arsenopyrite-type RuSbS (+0.75% uniaxial strain along [010]) was studied in DFT-PBE, where its m<sub>h</sub>* (harmonic average over directions) equals 0.601 m₀.
scheelite-type cerium(IV) germanate was studied in DFT-PBEsol (remark: doubtful), where its m<sub>h</sub>* (harmonic average over directions) equals 2.534 m₀.
Within DFT-PBE, Ba4PdO6 in R-3c (+1.6% biaxial strain in the (10-10) plane) is found to have a m<sub>h</sub>* (harmonic average over directions) of 1.435 m₀, a total energy per atom referenced to zero strain of 3.433 meV per atom and an average in-plane stress (tensile positive) of 2.057 GPa.
Within GFN1-xTB (tight binding), Mo1 Se8 W3 in Pmm2 (+1.6% uniaxial strain along [100]) is found to have a m<sub>h</sub>* (harmonic average over directions) of 0.716 m₀, a total energy per atom referenced to zero strain of 2.356 meV per atom and an axial stress under uniaxial loading (tensile positive) of 2.443 GPa.
C5 Pb1 Si4 in I-4 was studied in DFT-PBE, where its m<sub>h</sub>* (harmonic average over directions) equals 0.506 m₀.
Bi4 Ge1 S8 Sn1 in C2/m was studied in GLLB-SC, where its m<sub>h</sub>* (harmonic average over directions) equals 0.562 m₀.
Cl8 Hf3 Na2 in R3m (+4.5% biaxial strain in the (11-20) plane, other dimensions held) was studied in DFT-r2SCAN (remark: doubtful), where its m<sub>h</sub>* (harmonic average over directions) equals 2.323 m₀ and its total energy per atom referenced to zero strain equals 19.91 meV per atom.
NaZnCO3F in P-6m2 (at 4 GPa) was studied in DFT-PBE (remark: doubtful), where its m<sub>h</sub>* (harmonic average over directions) equals 2.401 m₀.
Br1 K1 O3 in R3m (-2% biaxial strain in the (0001) plane) was studied in GLLB-SC, where its m<sub>h</sub>* (harmonic average over directions) equals 1.452 m₀.
Within DFT-PBEsol, Al3 Ga1 O6 in R3 (+1% uniaxial strain along [0001]) (remark: doubtful) is found to have a m<sub>h</sub>* (harmonic average over directions) of 1.784 m₀.
Within DFT-PBE, Cd3 Hg1 S6 Zn2 in Cm (+1.2% uniaxial strain along [100]) is found to have a m<sub>h</sub>* (harmonic average over directions) of 0.318 m₀, a total energy per atom referenced to zero strain of 0.568 meV per atom and an axial stress under uniaxial loading (tensile positive) of 0.702 GPa.
Cl1 H2 Na2 Sb1 in Pm (at 2 GPa) was studied in DFT-PBE (remark: doubtful), where its m<sub>h</sub>* (harmonic average over directions) equals 0.760 m₀.
Mg1 O5 Zn4 in I-4m2 (-1.5% biaxial strain in the (100) plane) was studied in DFT (LDA), where its m<sub>h</sub>* (harmonic average over directions) equals 0.550 m₀.
Within DFT-PBEsol, K2 Nb1 O6 Sb1 in Pmm2 (-1% biaxial strain in the (100) plane) (remark: doubtful) is found to have a m<sub>h</sub>* (harmonic average over directions) of 1.164 m₀.
Within DFT-PBEsol, Li5 Nb1 O5 in C2/m (remark: doubtful) is found to have a m<sub>h</sub>* (harmonic average over directions) of 1.751 m₀.
Mo1 S8 W3 in Imm2 (+2% uniaxial strain along [100]) was studied in GFN1-xTB (tight binding) (remark: doubtful), where its m<sub>h</sub>* (harmonic average over directions) equals 1.000 m₀.
WMoSe4 in P-6m2 (+2% biaxial strain in the (0001) plane) was studied in PBE+D3(BJ), where its m<sub>h</sub>* (harmonic average over directions) equals 0.772 m₀, its total energy per atom referenced to zero strain equals 10.50 meV per atom and its average in-plane stress (tensile positive) equals 4.214 GPa.
cesium lead fluoride in Pm-3m (on the lattice of CsCaF3) was studied in DFT-PBE, where its m<sub>h</sub>* (harmonic average over directions) equals 0.252 m₀.
yttrium tantalate in P2<sub>1</sub> (+2% biaxial strain in the (001) plane, other dimensions held) was studied in revPBE, where its m<sub>h</sub>* (harmonic average over directions) equals 1.905 m₀.
Cu2ClI in P3m1 was studied in rSCAN, where its m<sub>h</sub>* (harmonic average over directions) equals 0.602 m₀.
Within SCAN, Mo4 Se1 Te7 in Pm (remark: doubtful) is found to have a m<sub>h</sub>* (harmonic average over directions) of 1.965 m₀.
Ge1 O8 Si1 Sn2 in Pmmm (+1% uniaxial strain along [100]) was studied in DFT-r2SCAN, where its m<sub>h</sub>* (harmonic average over directions) equals 1.724 m₀, its total energy per atom referenced to zero strain equals 1.101 meV per atom and its axial stress under uniaxial loading (tensile positive) equals 3.618 GPa.
Sc2CaZrO6 in R3 was studied in DFT-PBE, where its m<sub>h</sub>* (harmonic average over directions) equals 2.306 m₀.
Within vdW-DF-cx, Rb2Ni3S4 in Fmmm (-2.25% uniaxial strain along [010], other dimensions held) (remark: doubtful) is found to have a m<sub>h</sub>* (harmonic average over directions) of 1.989 m₀.
rock-salt SrS in Fm-3m (+3% uniaxial strain along [001], other dimensions held) was studied in DFT-PBEsol, where its m<sub>h</sub>* (harmonic average over directions) equals 0.509 m₀, its total energy per atom referenced to zero strain equals 7.942 meV per atom and its axial stress under uniaxial loading (tensile positive) equals 3.005 GPa.
Within DFT-PBEsol, KLaHfTiO6 in Pmm2 (remark: doubtful) is found to have a m<sub>h</sub>* (harmonic average over directions) of 1.814 m₀.
As1 B4 P2 Sb1 in Pmm2 was studied in DFT-r2SCAN, where its m<sub>h</sub>* (harmonic average over directions) equals 0.254 m₀.
Within DFT-PBEsol, Al1 O7 Sc1 Si2 in C2 (remark: doubtful) is found to have a m<sub>h</sub>* (harmonic average over directions) of 2.774 m₀.
A freestanding sheet of Pb2 S5 Sc2 was studied in DFT-PBEsol, where its m<sub>h</sub>* (harmonic average over directions) equals 5.278 m₀.
C6 Hf1 Si5 in P3m1 was studied in DFT-r2SCAN, where its m<sub>h</sub>* (harmonic average over directions) equals 0.747 m₀.
Within DFT-r2SCAN, Ba2 La1 O6 Ta1 in R-3 is found to have a m<sub>h</sub>* (harmonic average over directions) of 1.528 m₀.
Ge1 Si7 in P-4m2 was studied in DFT (LDA), where its m<sub>h</sub>* (harmonic average over directions) equals 0.197 m₀.